Formula, Symmetry, System, Method, Remark, Result
AlN, "F-43m, No. 216", "Al-site As at the (111) ISF, charge 0", PBEsol on rescaled r²SCAN geometries (VASP), not checked against measurements; a lower structure may be missing, "E_seg at the site nearest the fault plane, negative for binding 0.145 eV; segregation energy at the lowest-energy site near the fault (negative = bound) -0.041 eV"
zincblende GaAs, -, "pair made of a silicon substitutional on gallium and a vacant gallium site, charge 0, spin 1, about C1 symmetry, nucleus: As with 4 Ga at 2.45 to 2.48 Å, 4.02 Å from the atom with the most spin", DD-PBE0 on HSE06 geometries, the ground state is unsure, arsenic-75 quadrupolar coupling constant CQ 12.6 MHz; integrated spin magnetization in the atom's Voronoi volume 0.045 electrons